First-principles data

Q: What does hybrid DFT (HSE06) give for Cd5ZnO6 (space group C2/m)?
A: The theoretical lowest direct bandgap is 1.08 eV, the mass density is 8.02 g/cm³ and the ΔE vs. competing phases is 48 meV per atom.

Task: estimate the r²SCAN+rVV10 result for CsThIr3Ge3 (space group P4/nmm).
Answer: magnetic moment 0.0 μB per atom

Q: What does DFT (r2SCAN) give for tetragonal PtNi$_{2}$Hf (space group P4/mmm)?
A: The elastic shear modulus is 103 GPa and the Young's modulus (Y) is 266 GPa.

Q: What does DFT (r2SCAN) give for monoclinic K$_{3}$Bi$_{2}$P$_{3}$O$_{12}$ (space group C2/c)?
A: The E$_{ST}$ (electron) is 1.17 eV, the separation between the self-trapped electron level and the bottom of the conduction band is 2.91 eV and the self-trapping energy E$_{ST}$ of an electron polaron on a metal or metalloid atom is 1.17 eV.

Task: estimate the DFT (r2SCAN) result for trigonal Hf$_{9}$Sc$_{8}$SrN$_{18}$ (space group P$\bar{3}$1m).
Answer: mass density 9.04 g/cm³, cohesive energy E$_{c}$ 6.95 eV/atom and density of states at the Fermi level 0.216 per eV per atom

Q: What does DFT (r2SCAN) give for triclinic SnHf$_{15}$O$_{10}$N$_{14}$ (space group P1)?
A: The mass density is 10.13 g/cm³ and the cohesive energy E$_{c}$ is 7.32 eV/atom.

Q: What does DFT (PBEsol) give for cubic BeMn$_{2}$W (space group Fm$\bar{3}$m)?
A: The bulk elastic modulus is 251 GPa.

Q: What does DFT (r2SCAN) give for cubic Al$_{2}$Zr$_{3}$N (space group P4$_{1}$32) (remark: the magnetic order is undecided)?
A: The highest magnetic moment on any atom is 0.07 μB, the J$_{s}$ is 0.06 T and the unsigned degree of spin polarisation at E$_{F}$ is 30 %.